Calculated properties

PbCu₂CdSeS₃ in Cm by HSE06 → calculated electronic band gap 0.0 eV
ZrTaTc2 in Fm-3m by r2SCAN → magnetic moment per atom 0.0 Bohr magnetons per atom
CoAs in P63/mmc by r2SCAN → max. atomic moment 0.52 μ_B, volume magnetization μ0M 0.00 T, unsigned degree of spin polarisation at EF 0.00 %, E(lowest non-FM order) − E(FM) -5 meV per magnetic atom
SrBiVO₅ in P1̄, (102̄) surface by r2SCAN+rVV10 → IP 6.6 eV
Au₈Sc₇TiS₁₆ in R3̄m by r2SCANh → max. atomic moment 0.79 μ_B, volume magnetization μ0M 0.00 T, E(lowest non-FM order) − E(FM) -1 meV per magnetic atom
Ti₆O in P3̄1m by r2SCAN → shear modulus 70 GPa, Young modulus 181 GPa
V₂As₄O₁₅ in P2₁ by r2SCAN → ρ 3.59 g/cm3, energy above the convex hull of competing phases 59 meV atom⁻¹, crystal binding energy relative to isolated atoms 4.61 eV atom⁻¹
La7Cu16ZnO32 in P1 by HSE06 → calculated electronic band gap 1.6 eV
MgTe₂O₅ in Pbcn by HSE06 → calculated smallest valence-to-conduction band separation at the same k-point 3.37 eV
AgAuS₂ in C2/m by r2SCAN → mean atomic volume 21 Å^3/atom
BaTa2O6 in P-31m by r2SCAN → static dielectric constant κ 16 [measured: BaTa2O6 (phase not stated): static permittivity = 22 (film)]
Mn₃Pd₇ in C2/m, (201̄) surface by r2SCAN → work function Φ 4.6 eV
Zr₁₅GeO₃₂ in P1 by r2SCAN → magnetic moment per atom 0.0 Bohr magnetons per atom
Ca7Sc16TiSe32 in C2/m by HSEsol → calculated electronic band gap 1.0 eV
Sc₂FeAl₄Si₂ in I4/mmm by r2SCAN → shear modulus 65 GPa, Young modulus 161 GPa
Ba₉Ca₁₇MnO₂₇ in P3m1 by r2SCAN0 → mean atomic volume 16 Å^3/atom
Ga₂SiTe in I4̄2d, point defect Ge_Ga by the study of a defect in HSE06 (with r2SCAN's lattice and size correction) → HSE06 donor charge transition level below the conduction band minimum 0.28 eV, EA − E_VBM of the defect (HSE06) 1.18 eV, distance of the deepest charge transition level from the closer band edge, calculated with HSE06 0.28 eV
kesterite-type Ag₂ZnGeS₄ by a fit to the RPA's screening (on r2SCAN's bands) → screening parameter μ 1.27 Å⁻¹
PrAlGe₂ in P3̄m1 by r2SCAN → ρ 5.78 g/cm3, energy above the convex hull of competing phases 20 meV atom⁻¹, total density of states (TDOS) at EF 0.38 per eV per atom
PbSnTe₂ in P4/mmm by r2SCAN → magnetic moment per atom 0.0 Bohr magnetons per atom
YAg₈Al₇Te₁₆ in I4̄ by HSEsol → mean atomic volume 30 Å^3/atom
V2Sb in I4/mmm by r2SCAN, for its lowest face → γs 0.60 J/m^2, work function 4.26 eV
ScZr₃Sb₂ in P4/nmm by r2SCAN → ρ 6.81 g/cm3, energy above the convex hull of competing phases 1 meV atom⁻¹, crystal binding energy relative to isolated atoms 5.16 eV atom⁻¹, total density of states (TDOS) at EF 0.87 per eV per atom
Zr₇N₈ in P1̄, (2̄12) surface by r2SCAN (remark: on (−212), with the saddle 0.83 eV below the gas) → dissociative adsorption barrier of gas-phase H₂O (r2SCAN) 0.00 eV